Simulation summary

r²SCAN+rVV10 run on RhGe₄ (space group No. 152) (remark: doubtful: it includes the strain energy of another functional's geometry) finished: enthalpy of formation = -0.15 eV atom⁻¹
DFT-PBEsol run on Zn₄CoY (space group No. 216) finished: enthalpy of formation = -0.20 eV atom⁻¹